DFT results

| Formula | Space group | Theory | Electron effective mass [m0] |
|---|---|---|---|
| SrRhF5 | C2/c | DFT-r2SCAN | 1.70 |
| Cs6Au2H3Cl | C2/m | r²SCAN+rVV10 | 0.62 |
| C8H20NiO4P2S4 | P21/c | r²SCAN+rVV10 | 34.00 |
| NiIn2GeO6 | R3 | r²SCAN+U | 0.25 |
| Pm3Sm5N8 | R-3m | DFT-r2SCAN | 0.13 |
| CsKPbCl4 | I4mm | r²SCAN+rVV10 | 0.47 |
| LiCu3Br4 | I-42m | DFT-r2SCAN | 0.28 |
| (NH4)2Si(NH3)S3·2NH3 | P-1 | r²SCAN+rVV10 | 0.42 |
| CsZnPuTe3 | Cmcm | r²SCAN+rVV10 | 4.50 |
| C4H6B12Cs2I12N2 | C2/m | r²SCAN+rVV10 | 0.61 |
| ordered Ba0.75Sr0.25O | Pm-3m | DFT-r2SCAN | 0.51 |
| TlAg2CaCl8 | P2/m | r²SCAN+rVV10 | 2.60 |
| C12H8N2O4S2 | C2/c | r²SCAN+rVV10 | 11.00 |
| Sr5Sb3F | I4/mcm | r²SCAN+rVV10 | 0.53 |
| CsSnI2Cl | Cm | r²SCAN+rVV10 | 0.20 |
| AuAlBr3Cl | P1 | r²SCAN+rVV10 | 0.42 |